Calculated properties

Q: What does PBEsol+D3 give for Ba1 Bi2 O1 Sr3 (No. 71)?
A: The atomic volume is 32 Å^3/atom.

Q: What does GAM give for Mo4 Nb1 Ta1 (No. 164)?
A: The atomic volume is 16 Å^3/atom.